Simulation summary

Compound, Case, Method, Result
[CeF4(OH)(H2O)]2− in water, "octahedral structure, 2S + 1 = 2", B3LYP-D4/C-PCM with no outer waters, shortest bond length from Ce to F 2.281 Å; longest bond length from Ce to F 2.316 Å; bond length from Ce to hydroxide 2.332 Å; bond length from Ce to water 2.740 Å
[CeF3(OH)]⁻(aq), "tetrahedral, doublet", B3LYP-D4/C-PCM with no outer waters, shortest bond length from Ce to F 2.235 Å; longest bond length from Ce to F 2.255 Å; bond length from Ce to hydroxide 2.295 Å